Calculated properties

Task: estimate the LDA result for a neutral Ta vacancy (site 1 of 2) in Ta3NbS8 (space group Cm) (24-atom cell).
Answer: mean density of states in a window of roughly ±0.4 eV centred on EF 0.598 states/eV per atom

Task: estimate the LDA result for tetragonal AlNbCo6 (space group P4/mmm, #123).
Answer: mean density of states in a window of roughly ±0.4 eV centred on EF 1.338 states/eV per atom, spin polarization near the Fermi level -13.43 % and maximum site-projected spin moment 0.593 Bohr magnetons

Q: What does r2SCAN give for a neutral Ti vacancy (next to 3 C and 3 N) in Ti4C3N (space group R-3m) (32-atom cell)?
A: The mean density of states in a window of roughly ±0.4 eV centred on EF is 0.191 states/eV per atom.

Q: What does r2SCAN give for Al (space group Fm-3m) (remark: doubtful)?
A: The mean density of states in a window of roughly ±0.4 eV centred on EF is 0.396 states/eV per atom.

Q: What does optB88-vdW give for Fe substituting for W in WTaSe3Te (space group P3m1) (1 in 4)?
A: The mean density of states in a window of roughly ±0.4 eV centred on EF is 0.483 states/eV per atom, the spin polarization near the Fermi level is 19.54 %, the net spin magnetic moment per cell is 1.349 Bohr magnetons and the maximum site-projected spin moment is 1.731 Bohr magnetons.

Q: What does PBE give for a neutral silicon-site vacancy (V_{Si}) (site 3 of 4) in trigonal SnSi4C3Ge2 (space group P3m1, #156) (supercell of 30 atoms)?
A: The mean density of states in a window of roughly ±0.4 eV centred on EF is 0.245 states/eV per atom.

Q: What does AM05 give for trigonal C5Si7 (space group P3m1, #156)?
A: The mean density of states in a window of roughly ±0.4 eV centred on EF is 0.181 states/eV per atom.

Q: What does PBEsol give for a gallium substitutional on platinum (Ga_{Pt}) (site 1 of 2) in hexagonal Mo3Mn3Pt2 (space group P-6m2, #187) (dopant: Ga, 25%)?
A: The mean density of states in a window of roughly ±0.4 eV centred on EF is 0.876 states/eV per atom, the spin polarization near the Fermi level is -2.45 %, the net spin magnetic moment per cell is 3.642 Bohr magnetons and the maximum site-projected spin moment is 1.403 Bohr magnetons.